Computed values

Within r2SCAN+rVV10, a Cl atom (bonded to 3 Hf of the surface) of the adsorbed product of the step HfCl3* → HfCl2* + Cl* (earlier: HfCl4 dissociates at its bond to Cl) on bare m-HfO2(-111) surface (areal coverage of 0.76 per square nanometer) (remark: the product may have lower forms) is found to have a smallest r(Cl–Hf) to a substrate atom of 2.65 angstrom, a Cl-Hf bond length to surface (max) of 2.97 angstrom and a vertical distance above the highest heavy atom of the adsorbate-free surface of 0.7 angstrom.